We ran r²SCANh on ordered Mg0.5Zn0.5In2GeN4 (Pc) and found that its net moment is 0.00 μB/atom.
When InSi2P (Pnnm) is calculated with r²SCAN+rVV10, the net moment is 0.00 μB/atom.
We ran DFT-r2SCAN on Ca2B2O5 (P21/c) and found that its net moment is 0.00 μB/atom.
When SiC2 (R-3m) is calculated with DFT-r2SCAN, the net moment is 0.00 μB/atom.